First-principles data

Compound & Space group & System & lab value & Method & Remark & Result \\
\hline
2H-NbS$_2$ & No. 194 & - & - & r²SCAN & - & density of states N(E) averaged over approximately E$_F$ ± 0.2 eV 0.890 states/eV per atom \\
GeO$_6$Ti$_2$ & No. 5 & - & - & PBEsol & doubtful & a 9.237 angstrom; c-axis lattice parameter 5.947 angstrom; average bond length from Ge to its 4 closest atoms 1.749 angstrom \\
ClNa & - & (110) surface, 5.9-Å-thick slab & ClNa (Fm-3m): surface energy = 0.3 J/m² (experimental) & PBE+D3 & - & γ$_{surf}$ 0.50 J m⁻² \\
ordered Mg$_{0.5}$Zn$_{0.5}$Sn$_{0.5}$Ge$_{0.5}$O$_3$ & No. 146 & cadmium replacing magnesium, site fraction 1/4 & - & HSE06@PBE & - & calculated width of the largest electronic gap close to E$_F$ 3.804 eV; calculated E$_{LUMO}$ − E$_{HOMO}$ 3.804 eV \\
ordered HfSn$_{0.5}$Si$_{0.5}$O$_4$ & No. 119 & neutral silicon-site vacancy, periodic cell with 48 atoms & - & PBE & - & M$_{tot}$ per cell 4 Bohr magnetons; largest on-site spin moment 0.672 Bohr magnetons \\
N$_2$NbV & No. 156 & (11$\bar{2}$0) surface, 4.6-Å-thick slab & - & PBEsol & - & density of states N(E) averaged over approximately E$_F$ ± 0.2 eV 0.503 states/eV per atom \\
CsCrS2 & R-3m & (11-20) surface, 7.3 Å film & - & r²SCAN & - & γ$_{surf}$ 0.40 J m⁻² \\
chalcopyrite-type LiN$_2$P & - & (110) surface, 9.7-Å-thick slab & - & PBE+D3(BJ) & doubtful: it includes the strain energy of another functional's geometry & γ$_{surf}$ 2.37 J m⁻² \\
CuFeY$_3$ & No. 176 & - & - & MACE-MPA-0 (machine-learned potential) & - & compression modulus 49 GPa \\
Se$_4$Ti$_3$ & No. 176 & - & - & PBE & - & average volume per atom 21.7 A^3/atom \\
Pb4SeTe3 & R-3m & - & - & LDA & - & a 4.458 angstrom; c-axis lattice parameter 43.63 angstrom \\
ordered TaAs$_{0.5}$P$_{0.5}$ & No. 44 & (010) surface, 8.4-Å-thick slab & - & LDA & - & γ$_{surf}$ 3.04 J m⁻² \\